Calculated properties

Y2Zn5Si (space group P21/m), Al substituting for Zn (3-fold site), 1 in 20 | r2SCAN+SOC | density of states within about 0.4 eV of the Fermi level: 0.308 states/eV per atom
Sc10As3Se3 (space group P31m), point defect V_Sc^{0} (15-fold site), 48-atom cell | r²SCAN | density of states within about 0.4 eV of the Fermi level: 0.698 states/eV per atom
RuPd5GeSi2 (space group Amm2), neutral Ge-on-Pd antisite (site 3 of 3), 36-atom cell | HSE | density of states within about 0.4 eV of the Fermi level: 0.269 states/eV per atom
RhPt3Zn4 (space group P4/mmm), Pd substituting for Pt (site 2 of 3), 8.33% Pd | r2SCAN+SOC | density of states within about 0.4 eV of the Fermi level: 0.236 states/eV per atom
Cu4O3 (space group I41/amd), point defect Cr_Cu (2-fold site), 1 in 16 | HSE | density of states within about 0.4 eV of the Fermi level: 0.015 states/eV per atom | net spin moment of the cell: 13 μB
NiAg2Cu4 (space group I4mm) | r2SCAN+rVV10 | density of states within about 0.4 eV of the Fermi level: 0.434 states/eV per atom
Nb (space group Im-3m) | r²SCAN | density of states within about 0.4 eV of the Fermi level: 1.406 states/eV per atom
Mn4GaAl3 (space group Pmmm), neutral Al-on-Mn antisite (next to 6 Al, 2 Ga and 4 Mn), 32-atom cell | HSE | density of states within about 0.4 eV of the Fermi level: 0.337 states/eV per atom | spin polarisation near the Fermi level: -38.85 % | net spin moment of the cell: 50.6 μB | largest spin moment on one atom: 3.741 μB
SrCu2Al3 (space group P6/mmm) | HSE (remark: doubtful) | density of states within about 0.4 eV of the Fermi level: 0.237 states/eV per atom
BaLaFeNbO6 (space group I-4), point defect S_O (6-fold site), 1 in 24 | GGA-PBEsol | density of states within about 0.4 eV of the Fermi level: 0.302 states/eV per atom | spin polarisation near the Fermi level: -97.83 % | net spin moment of the cell: 16 μB | largest spin moment on one atom: 3.524 μB
UNi4Zn (space group F-43m), point defect Lu_U, 1 in 4 | PBEsol+SOC | density of states within about 0.4 eV of the Fermi level: 1.049 states/eV per atom
Y2Cu2Te (space group P-6m2) | r²SCAN | density of states within about 0.4 eV of the Fermi level: 0.580 states/eV per atom